Relaxed structures from a DFT study of these cases:
- tricarbonyl(trimethylenemethane)ruthenium adsorbed on a full inhibitor layer of butyl(dimethylamino)dimethylsilane (bound by SiMe2(nBu)(NMe2) → SiC8H20N* + ½ H2; 1.9 per nm²) on bare Ru(0001)
- the reaction Ru(tmm)(CO)3 → Ru(tmm)(CO)2* + CO* (Ru(tmm)(CO)3 = tricarbonyl(trimethylenemethane)ruthenium) at a full inhibitor layer of butyl(dimethylamino)dimethylsilane (bound by SiMe2(nBu)(NMe2) → SiC8H20N* + ½ H2; 1.9 per nm²) on bare Ru(0001)
- the reaction Ru(tmm)(CO)3 → C7H5O3Ru* + H* (by C-H scission; Ru(tmm)(CO)3 = tricarbonyl(trimethylenemethane)ruthenium) at a full inhibitor layer of butyl(dimethylamino)dimethylsilane (bound by SiMe2(nBu)(NMe2) → SiC8H20N* + ½ H2; 1.9 per nm²) on bare Ru(0001)
- the reaction Ru(tmm)(CO)3 → Ru(tmm)(CO)3* (between the inhibitors; Ru(tmm)(CO)3 = tricarbonyl(trimethylenemethane)ruthenium) at a full inhibitor layer of butyl(dimethylamino)dimethylsilane (bound by SiMe2(nBu)(NMe2) → SiC8H20N* + ½ H2; 1.9 per nm²) on bare Ru(0001)
- tricarbonyl(trimethylenemethane)ruthenium adsorbed on a full inhibitor layer of butyl(dimethylamino)dimethylsilane (bound by SiMe2(nBu)(NMe2) → SiC8H20N* + ½ H2; 1.9 per nm²), less one molecule per cell, on bare Ru(0001)
- the reaction Ru(tmm)(CO)3 → Ru(tmm)(CO)2* + CO* (Ru(tmm)(CO)3 = tricarbonyl(trimethylenemethane)ruthenium) at a full inhibitor layer of butyl(dimethylamino)dimethylsilane (bound by SiMe2(nBu)(NMe2) → SiC8H20N* + ½ H2; 1.9 per nm²), less one molecule per cell, on bare Ru(0001)

They can include metastable forms and reference structures, such as a clean host or a free molecule. Learned potentials proposed many of the starting structures, and made any amorphous part.

A slab (C23H46N2O3Ru101Si2), relaxed in r2SCAN+rVV10 with the first 50 atoms held:
177
Lattice="13.485 0 0 -6.7425 11.6784 0 0 0 27.5" pbc="T T F"
Ru 0 1.557 6
Ru 2.697 1.557 6
Ru 5.394 1.557 6
Ru 8.091 1.557 6
Ru 10.788 1.557 6
Ru -1.349 3.893 6
Ru 1.348 3.893 6
Ru 4.045 3.893 6
Ru 6.742 3.893 6
Ru 9.439 3.893 6
Ru -2.697 6.229 6
Ru 0 6.229 6
Ru 2.697 6.229 6
Ru 5.394 6.229 6
Ru 8.091 6.229 6
Ru -4.046 8.564 6
Ru -1.349 8.564 6
Ru 1.348 8.564 6
Ru 4.045 8.564 6
Ru 6.742 8.564 6
Ru -5.394 10.9 6
Ru -2.697 10.9 6
Ru 0 10.9 6
Ru 2.697 10.9 6
Ru 5.394 10.9 6
Ru 1.348 0.779 8.126
Ru 4.045 0.779 8.126
Ru 6.742 0.779 8.126
Ru 9.439 0.779 8.126
Ru 12.136 0.779 8.126
Ru 0 3.114 8.126
Ru 2.697 3.114 8.126
Ru 5.394 3.114 8.126
Ru 8.091 3.114 8.126
Ru 10.788 3.114 8.126
Ru -1.349 5.45 8.126
Ru 1.348 5.45 8.126
Ru 4.045 5.45 8.126
Ru 6.742 5.45 8.126
Ru 9.439 5.45 8.126
Ru -2.697 7.786 8.126
Ru 0 7.786 8.126
Ru 2.697 7.786 8.126
Ru 5.394 7.786 8.126
Ru 8.091 7.786 8.126
Ru -4.046 10.121 8.126
Ru -1.349 10.121 8.126
Ru 1.348 10.121 8.126
Ru 4.045 10.121 8.126
Ru 6.742 10.121 8.126
Ru 5.385 1.539 10.239
Ru 10.795 1.547 10.224
Ru -1.355 3.895 10.241
Ru 4.031 3.887 10.232
Ru 6.751 3.897 10.24
Ru -2.702 6.224 10.239
Ru 8.085 6.23 10.207
Ru -5.387 10.895 10.234
Ru 0.005 10.897 10.231
Ru 2.691 10.902 10.244
Ru -0.006 1.543 10.259
Ru 2.701 1.56 10.256
Ru 8.09 1.554 10.256
Ru 1.355 3.895 10.251
Ru 9.428 3.901 10.264
Ru 0.001 6.235 10.261
Ru 2.682 6.232 10.253
Ru 5.404 6.237 10.264
Ru -4.067 8.551 10.256
Ru -1.331 8.564 10.256
Ru 1.343 8.569 10.263
Ru 4.035 8.561 10.257
Ru 6.764 8.565 10.274
Ru -2.685 10.902 10.261
Ru 5.401 10.915 10.254
Ru 1.373 0.776 12.298
Ru 4.025 0.79 12.291
Ru 6.744 0.78 12.291
Ru 9.398 0.791 12.285
Ru 0.028 3.125 12.285
Ru 2.654 3.097 12.293
Ru 5.392 3.09 12.295
Ru 8.092 3.07 12.302
Ru 10.787 3.128 12.322
Ru -1.327 5.421 12.308
Ru 1.347 5.42 12.289
Ru 4.026 5.452 12.321
Ru -2.687 7.805 12.294
Ru 2.694 7.771 12.289
Ru 5.385 7.818 12.301
Ru -4.03 10.132 12.29
Ru -1.384 10.087 12.335
Ru 4.05 10.112 12.302
Ru 6.686 10.135 12.326
Ru 1.346 10.153 12.29
Ru 12.121 0.837 12.393
Ru 6.634 5.386 12.363
Ru 9.471 5.427 12.419
Ru 0.049 7.783 12.411
Ru 8.093 7.794 12.476
C 10.486 4.526 13.854
C 5.409 4.606 14.019
H 5.22 3.473 14.144
C -2.324 9.283 14.101
C 5.499 9.781 14.069
H 4.378 5.062 14.228
H -2.655 8.19 14.223
H 4.401 10.082 14.224
H 1.684 0.684 14.533
H 6.002 0.676 14.53
Ru 7.982 6.059 14.548
C 7.989 8.055 14.476
H 5.559 8.788 14.542
H -3.174 9.838 14.539
N 12.091 0.919 14.683
N 0.135 7.81 14.711
H 0.267 2.255 14.751
H 0.108 5.694 14.79
H 2.024 8.789 14.814
H 1.033 10.748 14.763
H 10.141 0.081 14.887
H 10.2 1.85 14.872
H 2.085 7.015 14.87
H -1.323 3.009 14.99
H 7.552 3.236 14.961
O 10.747 4.415 15.016
H -1.477 6.451 15.014
C 10.711 0.95 15.223
C -0.718 2.135 15.204
C 6.262 4.957 15.188
C -0.418 6.542 15.246
C 1.527 7.899 15.205
Si 6.267 11.105 15.191
C 1.29 0.052 15.348
O 7.949 8.89 15.323
Si -0.87 9.221 15.293
H 4.034 2.104 15.405
C 7.382 4.149 15.53
H 5.373 6.89 15.483
C 0.246 10.718 15.535
H -4.764 10.904 15.479
C 6.307 0.409 15.563
C 6.159 6.222 15.823
H 7.032 1.175 15.862
C 9.07 6.236 16.044
H -2.417 11.452 16.129
H 1.329 0.677 16.248
H 10.726 0.967 16.321
H -0.599 2.075 16.296
H -0.294 6.487 16.334
H 1.554 7.924 16.304
C 5.068 0.514 16.448
C 4.425 1.893 16.406
H 0.762 10.541 16.49
H 7.736 4.131 16.553
H 4.647 8.853 16.64
H 5.145 2.675 16.661
H 3.66 10.291 16.756
H 6.46 6.335 16.857
O 9.664 6.348 17.028
H -2.129 7.911 17.034
C -1.469 8.776 17.013
C 5.795 10.652 16.965
H 3.589 1.964 17.106
C 4.544 9.8 17.183
H -2.017 9.618 17.44
H 6.665 10.12 17.368
H 5.337 0.255 17.479
H 5.724 11.579 17.552
H -0.622 8.575 17.678
H 3.129 7.678 18.325
H 2.142 9.136 18.456
C 4.271 9.492 18.651
C 3.03 8.633 18.849
H 5.145 8.988 19.077
H 4.164 10.433 19.202
H 2.848 8.417 19.903
